1. HfV2O6 (space group C222), -1% biaxial strain in the (100) plane: PBE first-shell O bond distance (max.) 1.946 Å, out-of-plane strain normal to (100) 1.321 %
2. MnMgSe2 (space group P-4m2, tetragonal), at 1 gigapascals: SevenNet-l3i5 (machine-learned potential) V/N 25.9 Å³ per atom
3. Sn3SiO8 (space group Pmmm), +2% biaxial strain in the (010) plane, other dimensions held: rigid-ion Morse (force field) E(ε) − E(0) 14.54 meV per atom, mean biaxial stress (tension positive) 10.01 GPa
4. Sr2TiSnO6 (space group I4/m): PBEsol (remark: without LO-TO splitting) ω_max(Γ) 784 1/cm